Simulation summary

When orthorhombic SrCaSn(100) on top of hexagonal GaS(0001) is calculated with r²SCAN+rVV10 with HSE06 band edges, the valence band step from GaS to SrCaSn is 1.98 eV and the conduction band step from GaS to SrCaSn is 0.32 eV.